Crystal; Symmetry; System; Method; Remark; Surface energy γ [J/m^2]
ZnW4Ta5 (101) surface; P4/mmm; d_slab = 9.5 Å; PBEsol; -; 3.51
Ba2TmCu3O6; P4/mmm; (101) surface, 3.6 Å film; PBEsol; -; 0.88
MgZn2-type Ag2K (10-10) surface; -; d_slab = 5.0 Å; PET-MAD-S 1.6 (machine-learned potential); -; 0.34
Th2Ge; I4/mcm; (101) surface, 9.3 Å film; SevenNet-0 (machine-learned potential); -; 0.96
Au6HfMg5 (100) surface; C2/m; d_slab = 20.9 Å; MACE-MPA-0 (machine-learned potential); -; 0.69
ordered Sn0.75Ge0.25Se (010) surface; P2/c; d_slab = 16.6 Å; HSE06; doubtful: it includes the strain energy of another functional's geometry; 0.06
Al4NiRh2 (0001) surface; R-3m; d_slab = 13.3 Å; r²SCAN+rVV10; -; 1.83
Mo2WGe6 (010) surface; Immm; d_slab = 8.2 Å; optB88-vdW; doubtful: it includes the strain energy of another functional's geometry; 1.30
ordered Hf0.4Zr0.6N (110) surface; I4/mmm; d_slab = 9.1 Å; r²SCAN+SOC; doubtful: it includes the strain energy of another functional's geometry; 1.66
GaZnCuSe3 (010) surface; Cm; d_slab = 5.9 Å; HSE06; -; 0.38
HfBi2FeO6 (010) surface; P21/c; d_slab = 9.0 Å; r2SCAN; -; 0.78
TaNbMo2; Cmm2; (100) surface, 9.5 Å film; HSE06; doubtful: it includes the strain energy of another functional's geometry; 3.32
Sn6Au2Pd (100) surface; C2/m; d_slab = 20.2 Å; PBEsol; -; 0.75
Hf2AlSi2; Immm; (100) surface, 7.7 Å film; r2SCAN; -; 1.87
Al3RuNb2 (10-10) surface; P63/mmc; d_slab = 8.9 Å; r2SCAN; -; 1.86
MgCdZnSe3; P3m1; (11-20) surface, 6.2 Å film; PBEsol; -; 0.42